Computed values

- Na$_{3}$BiO$_{4}$(100) surface in I$\bar{4}$2m, 13.1 Å slab: PBE surface energy 0.68 J/m²
- TiNb$_{2}$N$_{3}$(010) surface in Cmcm, 22.9 Å slab: PBEsol surface energy 2.42 J/m²
- rocksalt indium mononitride(110) surface, 11.5 Å slab: optB86b-vdW (remark: doubtful: it includes the strain energy of another functional's geometry) surface energy 1.76 J/m²
- Pb$_{5}$SnSe$_{6}$(010) surface in C2/m, 12.9 Å slab: PET-OMAD-S (machine-learned potential) surface energy 0.35 J/m²
- L12-ordered Fe$_{3}$Pt(111) surface, 8.5 Å slab: r²SCAN (remark: doubtful: it includes the strain energy of another functional's geometry) surface energy 2.03 J/m²
- Ba$_{2}$PtAuAs$_{2}$(11$\bar{2}$0) surface in P$\bar{6}$m2, 8.9 Å slab: SevenNet-0 (machine-learned potential) surface energy 0.50 J/m²
- L12 TaCo$_{3}$(111) surface, 10.4 Å slab: EAM (force field) surface energy 2.07 J/m²
- lutetium orthotantalate(010) surface in Pc, 10.1 Å slab: r²SCAN surface energy 1.05 J/m²
- ZnTe in F-43m, (110) surface, 10.7 Å film: SCAN (remark: doubtful: it includes the strain energy of another functional's geometry) surface energy 0.34 J/m²; vs measured: surface energy = 0.56 J/m² ((110) face, fracture energy, fracture experiments)
- Ba$_{3}$Cd$_{2}$As$_{4}$(010) surface in C2/m, 4.7 Å slab: PBE surface energy 0.57 J/m²
- rutile titanium(IV) oxide(110) surface in P4$_{2}$/mnm, 9.7 Å slab: LDA (remark: doubtful: it includes the strain energy of another functional's geometry) surface energy 1.06 J/m²; vs measured: TiO2 (rutile, P42/mnm): mean surface energy = 2.2 J/m² (surface enthalpy)
- C14 HfAl$_{2}$(10$\bar{1}$0) surface in P6$_{3}$/mmc, 9.0 Å slab: r²SCAN surface energy 1.85 J/m²